Computed values

Calculations on F8 Hg1 Li2 Pb1 in C2/m, no. 12 with r²SCAN yield a mean atoms-in-molecules (AIM) basin volume for Li of 3.3 Å^3, a mean atoms-in-molecules (AIM) basin volume for Pb of 12.9 Å^3, a mean atoms-in-molecules (AIM) basin volume for Hg of 18.8 Å^3 and a mean atoms-in-molecules (AIM) basin volume for F of 15.0 Å^3.

With r²SCAN, we obtain for In2 La1 Pt3 in Pnma, no. 62 a mean atoms-in-molecules (AIM) basin volume for La of 20.0 Å^3, a mean atoms-in-molecules (AIM) basin volume for Pt of 22.5 Å^3 and a mean atoms-in-molecules (AIM) basin volume for In of 16.9 Å^3.

Calculations on Bi1 Cl6 Cs1 Na2 in R3, no. 146 with r2SCAN+rVV10 yield a mean atoms-in-molecules (AIM) basin volume for Cs of 38.7 Å^3, a mean atoms-in-molecules (AIM) basin volume for Na of 9.2 Å^3, a mean atoms-in-molecules (AIM) basin volume for Bi of 21.5 Å^3 and a mean atoms-in-molecules (AIM) basin volume for Cl of 35.1 Å^3.

Calculations on Ba2SrAs2 in P21/c with r2SCAN+rVV10 yield a mean atoms-in-molecules (AIM) basin volume for Ba of 32.2 Å^3, a mean atoms-in-molecules (AIM) basin volume for Sr of 21.6 Å^3 and a mean atoms-in-molecules (AIM) basin volume for As of 50.0 Å^3.

With r²SCAN, we obtain for Ti8PdSi2Bi4 in I-42m a mean atoms-in-molecules (AIM) basin volume for Ti of 12.4 Å^3, a mean atoms-in-molecules (AIM) basin volume for Pd of 22.0 Å^3, a mean atoms-in-molecules (AIM) basin volume for Si of 19.7 Å^3 and a mean atoms-in-molecules (AIM) basin volume for Bi of 30.1 Å^3.

With r2SCAN+rVV10, we obtain for C12H8BrClN2O4 in P-1, no. 2 a mean atoms-in-molecules (AIM) basin volume for C of 9.6 Å^3, a mean atoms-in-molecules (AIM) basin volume for H of 5.3 Å^3, a mean atoms-in-molecules (AIM) basin volume for O of 17.0 Å^3, a mean atoms-in-molecules (AIM) basin volume for N of 10.6 Å^3, a mean atoms-in-molecules (AIM) basin volume for Br of 35.0 Å^3 and a mean atoms-in-molecules (AIM) basin volume for Cl of 29.5 Å^3.

Calculations on SrSiO3 (strontium metasilicate) in Pna21, no. 33 with r²SCAN yield a mean atoms-in-molecules (AIM) basin volume for Sr of 18.7 Å^3, a mean atoms-in-molecules (AIM) basin volume for Si of 2.8 Å^3 and a mean atoms-in-molecules (AIM) basin volume for O of 19.3 Å^3.

Calculations on Mg3 Sr1 Zn2 in C2/m, no. 12 with r²SCAN yield a mean atoms-in-molecules (AIM) basin volume for Sr of 22.6 Å^3, a mean atoms-in-molecules (AIM) basin volume for Mg of 11.5 Å^3 and a mean atoms-in-molecules (AIM) basin volume for Zn of 44.0 Å^3.

With r²SCAN, we obtain for Hf3Co4Zn in R-3m a mean atoms-in-molecules (AIM) basin volume for Hf of 13.3 Å^3, a mean atoms-in-molecules (AIM) basin volume for Co of 15.9 Å^3 and a mean atoms-in-molecules (AIM) basin volume for Zn of 13.4 Å^3.

With r2SCAN+rVV10, we obtain for C18H15N3O in P21, no. 4 a mean atoms-in-molecules (AIM) basin volume for C of 10.8 Å^3, a mean atoms-in-molecules (AIM) basin volume for H of 6.3 Å^3, a mean atoms-in-molecules (AIM) basin volume for O of 14.6 Å^3 and a mean atoms-in-molecules (AIM) basin volume for N of 13.1 Å^3.

With r²SCAN, we obtain for As1 Cu1 O4 in C2/c, no. 15 a mean atoms-in-molecules (AIM) basin volume for Cu of 10.7 Å^3, a mean atoms-in-molecules (AIM) basin volume for As of 7.4 Å^3 and a mean atoms-in-molecules (AIM) basin volume for O of 15.4 Å^3.

With r2SCAN+rVV10, we obtain for Rb2AgPS4 in P-1 a mean atoms-in-molecules (AIM) basin volume for Rb of 28.1 Å^3, a mean atoms-in-molecules (AIM) basin volume for Ag of 21.8 Å^3, a mean atoms-in-molecules (AIM) basin volume for P of 10.4 Å^3 and a mean atoms-in-molecules (AIM) basin volume for S of 31.1 Å^3.

Calculations on Cr1 Li2 Ni1 O8 P2 in P21/m, no. 11 with r2SCAN+U yield a mean atoms-in-molecules (AIM) basin volume for Li of 3.1 Å^3, a mean atoms-in-molecules (AIM) basin volume for Ni of 9.4 Å^3, a mean atoms-in-molecules (AIM) basin volume for Cr of 10.4 Å^3, a mean atoms-in-molecules (AIM) basin volume for P of 2.8 Å^3 and a mean atoms-in-molecules (AIM) basin volume for O of 13.9 Å^3.

With r²SCAN, we obtain for Au1 Ga4 Mg5 in P4/mmm, no. 123 a mean atoms-in-molecules (AIM) basin volume for Mg of 6.4 Å^3, a mean atoms-in-molecules (AIM) basin volume for Au of 31.6 Å^3 and a mean atoms-in-molecules (AIM) basin volume for Ga of 30.1 Å^3.

Calculations on Al1 O8 Sr4 Ta1 in Cmmm, no. 65 with r²SCAN yield a mean atoms-in-molecules (AIM) basin volume for Sr of 16.3 Å^3, a mean atoms-in-molecules (AIM) basin volume for Al of 3.2 Å^3, a mean atoms-in-molecules (AIM) basin volume for Ta of 8.6 Å^3 and a mean atoms-in-molecules (AIM) basin volume for O of 14.0 Å^3.

Calculations on Mg1 Pt1 Zn2 in I4/mmm, no. 139 with r²SCAN yield a mean atoms-in-molecules (AIM) basin volume for Mg of 5.2 Å^3, a mean atoms-in-molecules (AIM) basin volume for Pt of 24.6 Å^3 and a mean atoms-in-molecules (AIM) basin volume for Zn of 14.4 Å^3.